When C6N6O3 (P2_1, No. 4) (+2.25% biaxial strain in the (001) plane) is calculated with PBEsol+D3 (remark: doubtful: the cell may not be fully relaxed), the CBM effective mass is 2.98 m_0. We ran LAK on CsIn4I5 (R-3m, No. 166) (remark: doubtful: it includes the strain energy of another functional's geometry) and found that its formation energy from the elements is -1.02 eV per atom.